Simulation summary

Compound	Space group	Method	Largest Pockels coefficient [pm/V]	Largest n3r [pm/V]	Largest n3r over the permittivity along the field [pm/V]
Nd3TaO7	C2221	r²SCAN	0.59	5.31	0.22